Calculated properties

With DFT (PBEsol), we obtain for a (100) slab of Li₂PbGeSe₄ (space group I4̄2m, tetragonal) (slab thickness = 6.8 Å) an electron affinity of 4.22 eV.

With HSE06 hybrid DFT, we obtain for a (100) slab of CuGa₂AsTe₂ (slab thickness of about 10 Å, indexed in the ordered cell, As atoms nearest the surface replaced with Bi) (remark: doubtful) an electron affinity of 3.86 eV.

With DFT-LDA, we obtain for a (100) slab of dibarium trisilicate (Ba₂Si₃O₈) (space group P2₁/c, monoclinic) (slab thickness = 12.4 Å) an electron affinity of 1.74 eV.

Calculations on a (100) slab of K₂SnBr₄ (space group C2/m, monoclinic) (slab thickness = 6.2 Å) with r2SCAN meta-GGA yield an electron affinity of 2.06 eV.

Calculations on a (112̄0) slab of CdZn₂STe₂ (space group P3m1, trigonal) (slab thickness = 6.4 Å) with HSE06 hybrid DFT yield an electron affinity of 3.41 eV.

Calculations on a (112̄0) slab of Hg₃ZnSe₂Te₂ (space group R3m, rhombohedral) (slab thickness = 4.4 Å) with HISS yield an electron affinity of 3.57 eV.

With r²SCAN+D3(BJ), we obtain for an isolated sheet of SnPt₂O₆ (space group C2/m, monoclinic) (1L) an electron affinity of 5.17 eV.

Calculations on a sheet of ZrTeS4 with HSE06 hybrid DFT yield an electron affinity of 4.67 eV.

With TM, we obtain for the (110) surface of In2AsSb (space group Pmc21) (3.9 Å film) an electron affinity of 3.58 eV.

With r2SCAN meta-GGA, we obtain for an Y-on-Sc substitution (Y(Sc)) in a sheet of ScInS₃ (1 out of 4) (remark: doubtful) an electron affinity of 4.42 eV.

With HISS, we obtain for the (010) surface of BaSr4O5 (space group C2/m) (3.7 Å film) an electron affinity of 0.93 eV.

With r²SCAN+D3(BJ)-ATM, we obtain for a (100) slab of tetragonal barium yttrium tantalate (slab thickness = 5.9 Å) an electron affinity of 1.12 eV.

Calculations on a sheet of Mg2SeI2 (space group P-3m1) (3 layers) with optB86b-vdW yield an electron affinity of 3.74 eV.

Calculations on a (010) slab of Ba₃Sc₂Bi₄ (space group C2/m, monoclinic) (slab thickness = 9.9 Å) with r2SCAN meta-GGA yield an electron affinity of 2.98 eV.

With r²SCAN+D3(BJ), we obtain for a (100) slab of barium zincate (BaZnO₂) (space group Pna2₁, orthorhombic) (slab thickness = 9.5 Å) an electron affinity of 0.73 eV.

Calculations on a (001) slab of SnGe₂ (space group Imma, orthorhombic) (film thickness: 12.0 Å, termination: H) with HSE06 hybrid DFT yield an electron affinity of 3.82 eV.

Calculations on an isolated sheet of In₅Ga₃Te₄Se₄ (space group Cm, monoclinic) (layer count 2) with HSE12s (remark: doubtful) yield an electron affinity of 4.11 eV.

Calculations on a (001) slab of potassium hexafluoroantimonate (KSbF₆) (space group Fm3̄m, cubic) (slab thickness = 4.5 Å) with PBEsol+D3(BJ) yield an electron affinity of 4.23 eV.

Calculations on an isolated sheet of Sn₂PtSe₆ (space group R3̄, rhombohedral) (layer count 2) with r²SCAN+rVV10 yield an electron affinity of 4.77 eV.

Calculations on a (112̄0) slab of SrGa₂Si₂ (space group P3̄m1, trigonal) (slab thickness = 4.2 Å) with r2SCAN meta-GGA yield an electron affinity of 3.39 eV.

With r2SCAN meta-GGA, we obtain for a (112̄0) slab of Li₄SrBi₂ (space group R3̄m, rhombohedral) (slab thickness = 4.8 Å) an electron affinity of 2.49 eV.

Calculations on the (110) surface of MgCu2SnSe4 (space group Pmn21) (10.6 Å film) with HSE06 hybrid DFT yield an electron affinity of 3.91 eV.

Calculations on a (112̄0) slab of ordered Ga₀.₅Al₀.₅P (space group R3̄m, rhombohedral) (slab thickness = 3.8 Å) with HISS+SOC yield an electron affinity of 4.24 eV.

With HSE06 hybrid DFT, we obtain for a Te-on-I substitution (Te(I)) (site 2 of 2) in a sheet of Bi₂SSeI₂ (1 out of 12) (remark: doubtful) an electron affinity of 5.88 eV.

Calculations on a (110) slab of SrAuBi (space group F4̄3m, cubic) (slab thickness = 7.5 Å) with DFT (PBEsol) yield an electron affinity of 3.54 eV.

With HSE12, we obtain for a Bi-on-Se substitution (Bi(Se)) in a sheet of Mo₂SSeTe₂ (1 out of 6) (remark: doubtful) an electron affinity of 4.83 eV.

Calculations on a (100) slab of BiInSe₃ (space group Pnma, orthorhombic) (slab thickness = 9.8 Å) with HSE03+SOC yield an electron affinity of 5.04 eV.

With HSE06 hybrid DFT, we obtain for a (100) slab of ordered In₀.₂₅Ga₀.₇₅N (space group I4̄2m, tetragonal) (slab thickness = 4.6 Å) an electron affinity of 3.87 eV.

With DFT (PBEsol), we obtain for a (010) slab of AuGaSe₂ (space group Pna2₁, orthorhombic) (slab thickness = 8.5 Å) an electron affinity of 3.89 eV.

With HISS, we obtain for a (100) slab of Na₅HCl₄ (space group I4/mmm, tetragonal) (slab thickness = 7.8 Å) an electron affinity of 1.47 eV.

With HSE06 hybrid DFT, we obtain for the (010) surface of BaScAuSe3 (space group P21/m) (4.1 Å film) an electron affinity of 3.24 eV.

With HSE12s, we obtain for a (010) slab of MgHg₂SSe₂ (space group Cmc2₁, orthorhombic) (slab thickness = 3.6 Å) an electron affinity of 3.72 eV.